Calculated properties

At the PBEsol level, the band of the bend of OH bonded to Si (2 modes per cell) at the reacting site before the step O-HfI3* + H2S → O-HfI2(SH)* + HI (earlier: HfI4 binds at O-H and loses I as HI) on α-cristobalite SiO2(101) with 4.9 single silanols per nm² (1.6 nm² cell) (remark: not checked against measurements) shows an infrared intensity (per cell, field normal to the surface) of 100 km/mol.